Calculated properties

Crystal	System	Functional	Remark	Energy change on moving the solute from a substitutional site in bulk Mo to the most stable segregation site [eV]
W at the Σ5 (001) twist grain boundary in bcc Mo	one solute atom per 0.99 nm²	DFT (r2SCAN)	this method missed its lab check	0.03